Calculations on the band of the O-H stretch of weakly hydrogen-bonded OH bonded to Si (the lower in wavenumber of 2 such; one mode per cell) at the reacting site before the step O-SiMe3* + ZrCl4 → O-ZrCl3* + SiMe3Cl (earlier: SiMe3(NMe2) binds at O-H and loses NMe2 as HNMe2) on α-cristobalite SiO2(101) surface with 4.9 single silanol groups per nm² (cell covering 1.6 square nanometres) with r2SCAN+rVV10 (remark: not checked against measurements) yield an I_IR per cell (E ⊥ surface) of 15 km/mol.

Calculations on the band of the rock of CH2 bonded to C and Ru (mixed with the bend of CH bonded to two C, Pt and Ru; twist of CH2 bonded to C and Ru; the higher in wavenumber of 2 such; one mode per cell) at the reacting site after the step Pt(MeCp)Me3 → C9H15Pt* + H* (Pt(MeCp)Me3 dissociates at a C-H bond of the ring's methyl) on bare Ru(0001) (1.0 nm² cell) with rev-vdW-DF2 (remark: not checked against measurements; the product may have lower forms) yield an I_IR per cell (E ⊥ surface) of 0.0 km/mol.

Calculations on the band of the bend of NH bonded to Hf and Si (one mode per cell) at the reacting site after the step N-H* + Hf(NMe2)4 → N-Hf(NMe2)3* + HNMe2 on amorphous Si3N4 with surface NH2 (4.3 nm⁻²) and NH (4.3 nm⁻²) (cell covering 1.2 square nanometres) with rev-vdW-DF2 (remark: not checked against measurements; one small patch, and a learned potential made the glass; the product may have lower forms) yield an I_IR per cell (E ⊥ surface) of 26 km/mol.

Calculations on the band of the bend of SiH bonded to Ge and two Si (2 modes per cell) at the reacting site after the step B2H6(g) → BH3* + BH3(g) (at two bonded surface atoms (bare Ge and bare Ge)) on otherwise hydrogen-terminated Si(110) surface (cell covering 1.3 square nanometres) with GGA-PBEsol (remark: not checked against measurements; the product may have lower forms; rough, from few k-points) yield an I_IR per cell (in-plane, x + y) of 580 km/mol.

With r2SCAN+rVV10, we obtain for the band of the torsion of CH3 bonded to C (mixed with the skeletal bend at N bonded to two C and Si; one mode per cell) at the reacting site before the step O-SiH2(NEt2)* + H2O → O-SiH2(OH)* + HNEt2 (earlier: SiH2(NEt2)2 binds at O-H and loses NEt2 as HNEt2) on amorphous InGaZnO4 surface carrying 6.9 × 10¹⁴ OH/cm² (cell covering 1.2 square nanometres) (remark: not checked against measurements; one small patch, and a learned potential made the glass) an I_IR per cell (E ⊥ surface) of 0.6 km/mol.

With rev-vdW-DF2, we obtain for the band of the Hf-Cl stretch of Cl bonded to Hf (one mode per cell) at the reacting site before the step O-H* + (O)2HfCl2* → (O)3HfCl* + HCl (earlier: HfCl4 binds at O-H and loses Cl as HCl, then the grafted group loses Cl as HCl to another O-H) on hydroxylated α-Al2O3(0001) (15.3 bridging OH/nm²) (cell covering 1.4 square nanometres) (remark: not checked against measurements; less sure, as it couples to atoms that were held) an I_IR per cell (E ⊥ surface) of 15 km/mol.

With r2SCAN+rVV10, we obtain for the band of the rock of CH3 bonded to two Mo and Pt (2 modes per cell) at the reacting site after the step Pt(MeCp)Me3 → Pt(MeCp)Me2* + Me* on bare Mo(110) (1.1 nm² cell) (remark: not checked against measurements; other bonds also changed, which the equation doesn't show; the product may have lower forms) an I_IR per cell (E ⊥ surface) of 0.2 km/mol.

Calculations on the band of the bend of CH bonded to two C and two Ta (mixed with the C-C stretch of CH bonded to two C and two Ta; the 6th highest in wavenumber of 9 such; 3 modes per cell) at the reacting site after the step RuCp2 → Ru(C5H5)* + C5H5* on bare Ta(110) (1.2 nm² cell) with r2SCAN+rVV10 (remark: not checked against measurements; the product may have lower forms) yield an I_IR per cell (E ⊥ surface) of 3.0 km/mol.

With rev-vdW-DF2, we obtain for the band of the bend of CH bonded to two C and Co (mixed with the C-C stretch of CH bonded to two C and Co; the 3rd highest in wavenumber of 6 such; 2 modes per cell) at the reacting site after the step CoCp(CO)2 → Co(C5H5)(CO)* + CO* on pristine Rh(111) slab (cell covering 1.0 square nanometres) (remark: not checked against measurements; the product may have lower forms) an I_IR per cell (E ⊥ surface) of 0.8 km/mol.

Calculations on the band of the antisymmetric Ti-O stretch of O bonded to Si and three Ti (2 modes per cell) at the reacting site after the step O-H* + SiMe3(NMe2) → O-SiMe3* + HNMe2 on TiN(111), with a full layer of O in the places of the next N, and H on one O in three (0.9 nm² cell) with r2SCAN+rVV10 (remark: not checked against measurements; an idealized termination; the product may have lower forms; less sure, as it couples to atoms that were held) yield an I_IR per cell (E ⊥ surface) of 0.0 km/mol.

With r2SCAN+rVV10, we obtain for the band of the bend of OH bonded to two Hf (the 2nd highest in wavenumber of 3 such; one mode per cell) at the reacting site after the step O-H* + Si2Cl6 → O-Si(SiCl3)Cl2* + HCl (SiCl3 = trichlorosilyl) on hydroxylated monoclinic HfO2(-111), with 2.3 terminal OH and 2.3 bridging OH per nm² (1.3 nm² cell) (remark: not checked against measurements; the product may have lower forms) an I_IR per cell (E ⊥ surface) of 0.4 km/mol.

With rev-vdW-DF2, we obtain for the band of the antisymmetric N-C stretch of CH3 bonded to N (one mode per cell) at the reacting site after the step SiMe3(NMe2) → SiMe3* + NMe2* on clean MgO(100) (cell covering 1.4 square nanometres) (remark: not checked against measurements; the product may have lower forms) an I_IR per cell (E ⊥ surface) of 0.0 km/mol.

With r2SCAN+rVV10, we obtain for the band of the torsion of SH bonded to Ge (one mode per cell) at the reacting site after the step S-H* + SiMe3(NMe2) → S-SiMe3* + HNMe2 on fully passivated Ge(100)-2×1 with one SH on each dimer atom along one side of the row and one H on each along the other (cell covering 1.3 square nanometres) (remark: not checked against measurements; the product may have lower forms) an I_IR per cell (E ⊥ surface) of 1.3 km/mol.

Calculations on the band of the umbrella of GeH3 bonded to Si (2 modes per cell) at the reacting site after the step Ge2H6(g) → GeH3* + GeH3* (at the two atoms of one dimer (bare Si and bare Si)) on otherwise H-saturated 2×1 Si0.5Ge0.5(001) surface (cell covering 2.5 square nanometres) with rev-vdW-DF2 (remark: not checked against measurements; the product may have lower forms) yield an I_IR per cell (E ⊥ surface) of 150 km/mol.

Calculations on the band of the rock of CH2 bonded to C and Ir (mixed with the skeletal bend at C bonded to three C and Pt; one mode per cell) at the reacting site after the step Pt(MeCp)Me3 → C9H15Pt* + H* (Pt(MeCp)Me3 dissociates at a C-H bond of the ring's methyl) on Ir(111) with a (2×2) O adlayer at quarter-monolayer coverage in fcc hollows (cell covering 1.0 square nanometres) with r2SCAN+rVV10 (remark: not checked against measurements; the product may have lower forms; less sure, as it couples to atoms that were held) yield an I_IR per cell (E ⊥ surface) of 0.1 km/mol.

Calculations on the band of the Zr-O stretch of O bonded to Hf and Zr (mixed with the symmetric Hf-O stretch of O bonded to Hf and Zr; the higher in wavenumber of 2 such; one mode per cell) at the reacting site after the step O-H* + O-HfCl3* → (O)2HfCl2* + HCl (earlier: HfCl4 binds at O-H and loses Cl as HCl) on hydroxylated monoclinic ZrO2(-111), with 4.5 bridging OH per nm² (1.3 nm² cell) with GGA-PBEsol (remark: not checked against measurements; the product may have lower forms; rough, from few k-points) yield an I_IR per cell (in-plane, x + y) of 110 km/mol.